SrMg2As2 (I4/mmm) was studied in PET-MAD-S 1.6 (machine-learned potential) (remark: without LO-TO splitting), where its highest Γ-point phonon frequency equals 325 1/cm.

Within PET-MAD-S 1.6 (machine-learned potential), Sr4SeS2Te (Pmmm) (remark: without LO-TO splitting) is found to have a highest Γ-point phonon frequency of 227 1/cm.

inverse perovskite Ca3SnO was studied in AM05+SOC (remark: without LO-TO splitting), where its highest Γ-point phonon frequency equals 291 1/cm.

LaY2In (P4/mmm) was studied in r²SCAN (remark: without LO-TO splitting), where its highest Γ-point phonon frequency equals 139 1/cm.

Within GGA-PBEsol, inverse perovskite Sr3SnO (+1.2% (001) biaxial strain) (remark: without LO-TO splitting) is found to have a highest Γ-point phonon frequency of 258 1/cm.

Cs2SCl4Br2 (I4/mmm) was studied in GGA-PBEsol (remark: without LO-TO splitting), where its highest Γ-point phonon frequency equals 334 1/cm.

BeHgZnS3 (Imm2) (+1.5% (100) biaxial strain) was studied in GGA-PBEsol (remark: without LO-TO splitting), where its highest Γ-point phonon frequency equals 532 1/cm.

Within r²SCAN, double perovskite Ba2ScSbO6 (+1.5% (001) biaxial strain) (remark: without LO-TO splitting) is found to have a highest Γ-point phonon frequency of 731 1/cm.

TiNb2Si2C5 (P3m1) was studied in SevenNet-0 (machine-learned potential) (remark: without LO-TO splitting), where its highest Γ-point phonon frequency equals 808 1/cm.

Within CHGNet 0.3.0 (machine-learned potential), CrB-type YSi (-4.5% axial strain along [010] at fixed cross-section) (remark: without LO-TO splitting) is found to have a highest Γ-point phonon frequency of 245 1/cm.

TiPtS2Se2 (P3m1) (-3% axial strain along [1-100] at fixed cross-section) was studied in rVV10 (remark: without LO-TO splitting), where its highest Γ-point phonon frequency equals 324 1/cm.

AlBAs2 (P-4m2) (+0.75% (001) biaxial strain) was studied in PET-MAD-S 1.6 (machine-learned potential) (remark: without LO-TO splitting), where its highest Γ-point phonon frequency equals 639 1/cm.

NaInTe2 (I4/mcm) was studied in r²SCAN (remark: without LO-TO splitting), where its highest Γ-point phonon frequency equals 191 1/cm.

Within r²SCAN, Sc2O2Te (P-3m1) (remark: without LO-TO splitting) is found to have a highest Γ-point phonon frequency of 490 1/cm.

InMnGaF6 (P312) (-1.5% (0001) biaxial strain) was studied in r²SCAN (remark: without LO-TO splitting), where its highest Γ-point phonon frequency equals 511 1/cm.

InAl3P3Sb (P3m1) was studied in LDA (remark: without LO-TO splitting), where its highest Γ-point phonon frequency equals 448 1/cm.